Calculated properties

tetragonal Cd2BaP2 (I4/mmm)
functional: r²SCAN
mean atomic volume: 25.0 A^3/atom

tetragonal Sc2RuIr (P4/mmm)
functional: PET-OMAD-S (machine-learned potential)
mean atomic volume: 16.0 A^3/atom